First-principles data

With r²SCAN, we obtain for AgAl (P4/mmm, tetragonal) an electronic density of states near the Fermi level (within about 0.4 eV) of 0.294 states/eV per atom.
With PET-OMat-S (machine-learned potential), we obtain for Co substituting for Pd in Heusler LiPd2Ge (Fm-3m) (1 in 16) a ΔE_sub of 1.0 eV.
With r2SCAN+D3(BJ)-ATM, we obtain for a Br dopant on a Se site (Br_{Se}) in ordered InSe0.25S0.75 (Pm, monoclinic) (site fraction 1/4) a ΔE_sub of 0.4 eV.
Calculations on the (11-20) surface of MgCdSSe (P3m1) (16.7 Å film) with PBE+D3(BJ) yield an ionisation energy of 6.2 eV.
With PBE+D3(BJ), we obtain for a sheet of GaInSSe (R3m, rhombohedral) (number of layers: 1) a cleavage energy E_cl of 0.3 J m⁻².
With HSE06, we obtain for a (001)-oriented surface of CdSb (Pbca, orthorhombic) (8.5 Å slab) an ionisation energy of 4.9 eV.
With PBE, we obtain for CrSi2-type Ge2Nb a density ρ of 8.011 g/cm³, an average distance from each atom to its closest neighbor of 2.691 Å, a unit-cell edge length a of 5.003 Å, a unit-cell edge length c of 6.832 Å and a mean Nb–neighbor distance (10 nearest neighbors) of 2.814 Å. Experimentally, Ge2Nb (P6222) has a density of 8.2 g/cm³ (CrSi2 type, x-ray density) and a = 4.96, c = 6.77 Å (hexagonal).
With PBEsol, we obtain for a neutral In vacancy in GaInN2 (P3m1) (36-atom cell, from the pure elements) an E_f of 6.2 eV.
With GFN1-xTB (tight binding), we obtain for ordered Ge0.7Si0.3 (Imm2, orthorhombic) a Hill-averaged shear modulus G_H of 37.38 GPa, a VRH-averaged elastic modulus E of 95.89 GPa, a ν_VRH of 0.283, a calculated Vickers hardness (empirical relation) of 5.644 GPa, a polycrystalline longitudinal sound velocity of 5.437 km s⁻¹ and a polycrystalline shear wave velocity of 2.993 km s⁻¹.
Calculations on ordered SnTe0.75S0.25 (Pm-3m, cubic) with PET-OMat-S (machine-learned potential) yield a Hill-averaged shear modulus G_H of 20.47 GPa, a VRH-averaged elastic modulus E of 51.82 GPa, a highest Γ-point phonon frequency of the simulation cell of 79.61 cm-1, a ν_VRH of 0.266, a polycrystalline longitudinal sound velocity of 3.285 km s⁻¹ and a polycrystalline shear wave velocity of 1.855 km s⁻¹.
With PBEsol, we obtain for a (010)-oriented surface of AgCu2Sn (P21/m, monoclinic) (9.0 Å slab) (remark: doubtful: it includes the strain energy of another functional's geometry) a γ_surf of 1.0 J m⁻².
With PBEsol, we obtain for a Mn dopant on a Sc site (Mn_{Sc}) (site 2 of 2) in Au2GeSc2Sn (P-4m2, tetragonal) (site fraction 1/8) (remark: doubtful: the moment doesn't fit the electron count, so bands are partly filled on this k-mesh) a total magnetization of the cell of 4.222 μB and a largest atomic spin magnetic moment of 4.001 μB.